Calculated properties

HSE06 on r2SCAN geometries gives a Ga atom (bonded to 4 O; 1.84 Å from the defect) at an O vacancy (charge 0; the missing O was bonded to 1 In, 2 Ga and 1 Zn; nearest metals Zn at 1.7 Å, Ga at 1.8 Å, Ga at 1.9 Å, In at 2.5 Å and Zn at 3.7 Å) in amorphous InGaZnO4 of low density (5.24 g/cm³) (remark: such values missed their lab check; a learned potential made the glass) a ⁷¹Ga QCC (C_Q) of -12.5 MHz.